Calculated properties

Task: estimate the r2SCAN result for MoTe in P6_3/m, No. 176.
Answer: density 6.37 g/cm³, energy above competing phases -12 meV/atom and cohesive energy 4.23 eV/atom